{"compound": "reaction AlH(EtCp)* → Al(EtCp)* + H* on Al/Co-terminated CoAl(110)", "method": "rev-vdW-DF2", "stretched Al-H bond length in the TS geometry (bond breaking) [Å]": 2.34, "magnitude of the TS imaginary frequency with the slab atoms held fixed [1/cm]": 303, "Bader charge on the adsorbate in the transition state (net) [e]": -0.36, "ΔZPE‡ (forward) [eV]": -0.03}
{"compound": "reaction AlH(MeCp)* → Al(MeCp)* + H* on Al/Sc-terminated Al3Sc(111)", "method": "rev-vdW-DF2", "stretched Al-H bond length in the TS geometry (bond breaking) [Å]": 2.00, "magnitude of the TS imaginary frequency with the slab atoms held fixed [1/cm]": 311, "Bader charge on the adsorbate in the transition state (net) [e]": -0.45, "ΔZPE‡ (forward) [eV]": -0.07}
{"compound": "*AlH₂F → *AlHF + *H on the Al/Ni-terminated NiAl(110) facet", "method": "rev-vdW-DF2", "stretched Al-H bond length in the TS geometry (bond breaking) [Å]": 2.55, "magnitude of the TS imaginary frequency with the slab atoms held fixed [1/cm]": 295, "Bader charge on the adsorbate in the transition state (net) [e]": -0.13, "ΔZPE‡ (forward) [eV]": -0.06}
{"compound": "dissociation of adsorbed AlHBr₂ into adsorbed AlBr₂ and H on W(110)", "method": "rev-vdW-DF2", "stretched Al-H bond length in the TS geometry (bond breaking) [Å]": 2.16, "magnitude of the TS imaginary frequency with the slab atoms held fixed [1/cm]": 616, "Bader charge on the adsorbate in the transition state (net) [e]": -0.14, "ΔZPE‡ (forward) [eV]": -0.07}
{"compound": "the reaction AlH3Cl* + Cu* → AlH2Cl* + CuH* on Al-terminated θ-CuAl2(001)", "method": "rev-vdW-DF2", "remark": "the saddle has no imaginary mode on a rigid slab", "stretched Al-H bond length in the TS geometry (bond breaking) [Å]": 1.79, "H-Cu bond length in the transition state (forming bond) [Å]": 2.43, "Bader charge on the adsorbate in the transition state (net) [e]": -1.80, "ΔZPE‡ (forward) [eV]": -0.02}
{"compound": "the reaction AlH(acac)* → Al(acac)* + H* on Cu(111)", "system": "acac: acetylacetonate", "method": "rev-vdW-DF2", "stretched Al-H bond length in the TS geometry (bond breaking) [Å]": 2.02, "magnitude of the TS imaginary frequency with the slab atoms held fixed [1/cm]": 46, "Bader charge on the adsorbate in the transition state (net) [e]": 0.66, "ΔZPE‡ (forward) [eV]": -0.04}
{"compound": "surface step AlH₃Br* + TaBr₄* → TaHBr₄* + AlH₂Br* on the aluminum-terminated (110) face of Al₃Ta", "method": "rev-vdW-DF2", "stretched Al-H bond length in the TS geometry (bond breaking) [Å]": 2.25, "H-Ta bond length in the transition state (forming bond) [Å]": 3.02, "magnitude of the TS imaginary frequency with the slab atoms held fixed [1/cm]": 245, "Bader charge on the adsorbate in the transition state (net) [e]": -2.98, "ΔZPE‡ (forward) [eV]": -0.04}
{"compound": "*AlHF → *AlF + *H on the Al/Ir-terminated IrAl(110) facet", "method": "rev-vdW-DF2", "stretched Al-H bond length in the TS geometry (bond breaking) [Å]": 2.91, "magnitude of the TS imaginary frequency with the slab atoms held fixed [1/cm]": 379, "Bader charge on the adsorbate in the transition state (net) [e]": 1.03, "ΔZPE‡ (forward) [eV]": -0.06}
{"compound": "reaction AlH2(acac)* → AlH(acac)* + H* on Al-terminated RuAl(100)", "system": "acac: acetylacetonate", "method": "rev-vdW-DF2", "stretched Al-H bond length in the TS geometry (bond breaking) [Å]": 3.47, "magnitude of the TS imaginary frequency with the slab atoms held fixed [1/cm]": 144, "Bader charge on the adsorbate in the transition state (net) [e]": -1.92, "ΔZPE‡ (forward) [eV]": -0.07}
{"compound": "dissociation of adsorbed AlHF₂ into adsorbed AlF₂ and H on Ru(0001)", "method": "rev-vdW-DF2", "stretched Al-H bond length in the TS geometry (bond breaking) [Å]": 2.33, "magnitude of the TS imaginary frequency with the slab atoms held fixed [1/cm]": 387, "Bader charge on the adsorbate in the transition state (net) [e]": 0.25, "ΔZPE‡ (forward) [eV]": -0.06}